{"compound": "Sc₅HfN₄", "space_group": "C2/m", "system": "(001) facet", "method": "r²SCAN", "work function φ [eV]": 3.52}
{"compound": "Ca₂Co₂I", "space_group": "P6₃/mmc", "system": "(0001) facet", "method": "r²SCAN", "work function φ [eV]": 4.05}
{"compound": "LaIr₂", "space_group": "Fd-3m", "system": "(100) facet", "method": "r²SCAN", "work function φ [eV]": 3.47}
{"compound": "BaIr₃Ga₂", "space_group": "P6/mmm", "system": "(11-21) facet", "method": "r²SCAN", "work function φ [eV]": 3.81}
{"compound": "NaPt₄Ga₂", "space_group": "P4₂/mnm", "system": "(211) facet", "method": "r²SCAN", "work function φ [eV]": 4.59}
{"compound": "Sc3MgIn", "space_group": "Cmcm", "system": "(001) surface", "method": "r²SCAN", "work function φ [eV]": 3.64}
{"compound": "V2C", "space_group": "P-3m1", "system": "(0001) surface", "method": "r2SCAN+rVV10", "work function φ [eV]": 4.87}
{"compound": "Nb₂CP MAX phase", "system": "(10-12) facet", "method": "r²SCAN", "work function φ [eV]": 3.50}
{"compound": "TiIrGe", "space_group": "Pnma", "system": "(112) facet", "method": "r²SCAN", "work function φ [eV]": 4.65}
{"compound": "PdIn₃", "space_group": "Cmcm", "system": "(110) facet", "method": "r²SCAN", "work function φ [eV]": 4.08}
{"compound": "Y₃Ir₃Al", "space_group": "Cmcm", "system": "(010) facet", "method": "r²SCAN", "work function φ [eV]": 2.43}
{"compound": "Pt2In3", "space_group": "P-3m1", "system": "(10-10) surface", "method": "r2SCAN+rVV10", "work function φ [eV]": 4.37}